First-principles data

[r2SCAN+D3(BJ)-ATM] A15 Mo3Al (Pm-3n): density of states within about 0.4 eV of the Fermi level = 0.421 states/eV per atom
[HSE06] Be2Hf (P6/mmm, No. 191), Sc_{Hf}, 1 in 12: density of states within about 0.4 eV of the Fermi level = 0.421 states/eV per atom